When HfCl4 adsorbed on a full inhibitor layer of pinacolborane (bound by HBpin → BC6H12O2* + ½ H2; 2.7 per nm²), less one molecule per cell, on Cu(111) (clean surface) (cell footprint 1.48 nm²) is calculated with transition-state theory on rev-vdW-DF2//r2SCAN+rVV10 (remark: not checked against measurements; the inhibitors move aside, over an unknown barrier; with estimated vibrations), the Arrhenius E_des for intact molecular desorption at 250 °C is 1.03 eV, the log10 of the first-order rate constant for molecular desorption in s⁻¹ at 150 °C is 4.5, the log10 of the first-order rate constant for molecular desorption in s⁻¹ at 250 °C is 6.9 and the log10 of the first-order rate constant for molecular desorption in s⁻¹ at 350 °C is 8.5.
We ran transition-state theory on optB88-vdW//r2SCAN+rVV10 on the reaction Ru(acac)3 → C15H20O6Ru* + H* (by C-H scission; Ru(acac)3 = tris(acetylacetonato)ruthenium) at a full inhibitor layer of (dimethylamino)trimethylsilane (bound by SiMe3(NMe2) → SiC5H14N* + ½ H2; 1.9 per nm²) on Ru(0001) (clean surface) (10 Pa gas pressure, 1.57 nm² cell) (remark: not checked against measurements; an unconfirmed saddle; the inhibitors move aside, over an unknown barrier; with estimated vibrations) and found that its Arrhenius activation energy of the surface reaction starting from the adsorbed state at 250 °C is 0.77 eV, its base-10 logarithm of the unimolecular rate constant from the adsorbed state in s⁻¹ at 250 °C is 1.6, its log10(k_rev/s⁻¹) at 250 °C is 6.0 and its log10 of the probability of reaction per gas-surface collision at 250 °C is -7.4.